formula	space group	functional	average volume per atom [A^3/atom]
cubic Rh2CuGe	Fm-3m	r2SCAN+rVV10	13